Tl2HgZnCl6 (space group C2/m); r²SCAN+rVV10; average Bader volume per Tl atom 31.0 Å^3; average Bader volume per Hg atom 20.1 Å^3; average Bader volume per Zn atom 10.4 Å^3; average Bader volume per Cl atom 27.6 Å^3
InZn3Sr3 (space group Cmcm); r2SCAN meta-GGA; average Bader volume per Sr atom 22.8 Å^3; average Bader volume per Zn atom 30.5 Å^3; average Bader volume per In atom 39.4 Å^3
NpCs5Se6 (space group C2/m); r²SCAN+rVV10; average Bader volume per Cs atom 40.9 Å^3; average Bader volume per Np atom 18.9 Å^3; average Bader volume per Se atom 42.2 Å^3
Ag3Pd4Mg2 (space group C2/m); r2SCAN meta-GGA; average Bader volume per Mg atom 5.7 Å^3; average Bader volume per Pd atom 19.7 Å^3; average Bader volume per Ag atom 18.0 Å^3